First-principles data

At the DFT-LDA level, Ge6 Pb1 Si1 (I-4, tetragonal) (remark: doubtful: it includes the strain energy of another functional's geometry) shows a mixing energy relative to SiGe<sub>3</sub> and PbGe<sub>3</sub> in the I-42d structure of 20.55 meV/atom.